Calculations on the (1 1 0) Ti2MnFe surface [Fm-3m] (8.3 Å film) with BEEF-vdW (remark: doubtful) yield a total magnetic moment per atom of 0.45 Bohr magnetons per atom.
With DFT (PBEsol), we obtain for a (010) slab of FePd5 (about 11 Å thick) a total magnetic moment per atom of 0.82 Bohr magnetons per atom.
With DFT-LDA, we obtain for Co2Ni3Ru [P4/mmm] a total magnetic moment per atom of 0.86 Bohr magnetons per atom.
With DFT (PBEsol), we obtain for the (0 1 0) DyWB4 surface [Pbam] (5.8 Å film) a total magnetic moment per atom of 0.82 Bohr magnetons per atom.
With DFT (PBEsol), we obtain for the (1 0 0) Co3Ni surface [Pmmn] (4.0 Å film) a total magnetic moment per atom of 1.47 Bohr magnetons per atom.
Calculations on the (1 1 0) Nb5Mo4Co surface [P4/mmm] (6.8 Å film) with HSE06 hybrid DFT yield a total magnetic moment per atom of 0.14 Bohr magnetons per atom.
Calculations on an isolated sheet of Cu2MoCl6 [R-3] (2 layers) with DFT-LDA yield a total magnetic moment per atom of 0.22 Bohr magnetons per atom.
Calculations on the (1 0 0) YMoO3 surface [Pnma] (11.8 Å film) with DFT-LDA (remark: not the ground state) yield a total magnetic moment per atom of 0.28 Bohr magnetons per atom.
With r2SCAN meta-GGA, we obtain for the (100) surface of NiCu [Pnma] (10.5 Å film) (remark: doubtful) a total magnetic moment per atom of 0.34 Bohr magnetons per atom.
With DFT (PBEsol), we obtain for the (100) surface of NaNpCO5 [Pmn21] (9.7 Å film) a total magnetic moment per atom of 0.25 Bohr magnetons per atom.
Calculations on the (0 0 1) MnFeB3 surface [Cmcm] (10.3 Å film) with r2SCAN+rVV10 yield a total magnetic moment per atom of 0.82 Bohr magnetons per atom.
With r2SCAN meta-GGA, we obtain for TaTi3Cu6Ga2 [Cm] a total magnetic moment per atom of 0.36 Bohr magnetons per atom.
Calculations on NiPO4 [I41md] with DFT-LDA yield a total magnetic moment per atom of 0.17 Bohr magnetons per atom.
With r2SCAN meta-GGA, we obtain for CrMoPt2Ni12 [Cmmm] a total magnetic moment per atom of 0.57 Bohr magnetons per atom.
Calculations on Sr3HfFe2O9 [P-3m1] with DFT (PBEsol) yield a total magnetic moment per atom of 0.41 Bohr magnetons per atom.
Calculations on the (0001) surface of Fe3Pt [P63/mmc] (6.4 Å film) with DFT (PBEsol) yield a total magnetic moment per atom of 2.18 Bohr magnetons per atom.